Computed values

r2SCAN meta-GGA predicts that the (11-20) surface of Hf3Pt2CuInSn2 (P3m1) has an E_surf of 1.95 J/m2.
r2SCAN meta-GGA predicts that Hf₂VCo₃ (R-3m) has an incompressibility of 200 GPa.
r2SCAN meta-GGA predicts that the (111) surface of TlCd2O2(BO3) (P2/m) has an E_surf of 0.69 J/m2.
In experiments on YC2 (I4/mmm), the band gap is 0 eV (CaC2 type (C11a), body-centred tetragonal, a metal, no gap). r2SCAN+rVV10 gives tetragonal YC2 (I4/mmm) a theoretical band gap Eg of 0.00 eV.
r2SCAN meta-GGA gives Zr₅Cd₄SnB₈ (R3m) a Wulff-shape surface energy Σγ_hkl A_hkl/ΣA_hkl of 1.19 J/m2, a proportion of the equilibrium particle surface occupied by the dominant facet type of 57 %, an equilibrium morphology flatness of 3.21, a degree of elongation of the equilibrium particle shape of 1, an ECS sphericity of 0.75 and a formation energy of a 5-nanometer particle of -0.564 eV per atom.
r2SCAN+rVV10 gives a Li₂Ca₉Sn₃O₄(001) slab (Cmmm) an E_surf of 1.01 J/m2.
HSE06 hybrid DFT gives Ba₆Ga₁₀Al₂O₂₃(O₂) (C2) a theoretical band gap Eg of 4.97 eV.
r2SCAN meta-GGA gives a neutral O vacancy (VO) in La₂MnTaO₆ (P2₁/c) (O-rich regime) a formation enthalpy of 5.47 eV.